crystal  space group  case  method  remark  result
InAl2BN4  Pm  -  HSE06  -  theoretical smallest direct gap 3.400 eV
GeTeO4  Cmmm  -  LDA  -  electron effective mass 0.84 m_e
TaWS4  -  two-dimensional (2D) nanosheet, in-plane εxx = εyy = +3.6%  PBE  -  mean distance to the nearest neighbour 2.461 Å; height between the outermost atoms 3.058 Å; shortest distance from Ta to its first shell of neighbours 2.486 Å; longest distance from Ta to its first shell of neighbours 2.515 Å
Pd8Ge3Si  P-6m2  -  WC  -  density of states within about 0.4 eV of the Fermi level 0.463 states/eV per atom
KBiO2  P4mm  -  PBE+D3(BJ)  doubtful  lattice constant c 3.872 Å
ZrWO2  P-6  -  PBE  -  volume 12.1 Å³/atom
ZrSSe  -  two-dimensional (2D) nanosheet  PET-OMat-S (machine-learned potential)  -  lowest optical phonon at the zone centre (negative if imaginary) 94.26 cm⁻¹
CdMg4O5  I-4m2  (001)-plane biaxial strain: -2.4%, cell clamped out of plane  PBEsol  doubtful  hole mass (harmonic mean over directions) 1.471 m_e
Hf2Ru5N7  C2/m  -  PBE  -  mean distance from the Ru site to its 6 nearest neighbours 2.159 Å
TaPbSe2  P-6m2  -  PBE  without LO-TO splitting  highest zone-center phonon 269 cm-1
TiNb2TaO8  Pm  -  SevenNet-l3i5 (machine-learned potential)  -  volume 11.9 Å³/atom
Os2Si3  Pbcn  +3% biaxial strain in the (001) plane  PET-MAD-S 1.6 (machine-learned potential)  -  energy relative to the unstrained cell 30.40 meV/atom; mean in-plane stress, positive in tension 11.33 GPa